First-principles data

| Formula | System | Functional | Remark | Equilibrium trap charge state with EF at Ev of a-InGaZnO4 [e] | q(EF = E_CBM), a-InGaZnO4 [e] |
|---|---|---|---|---|---|
| V_O with added N near the a-SiO2/a-InGaZnO4 interface (model 2) | 6.6 Å into the amorphous InGaZnO4 from interface 1 | TASK | one site in one model; shallow levels aren't counted; includes a wider rearrangement of the stack | 4 | -1 |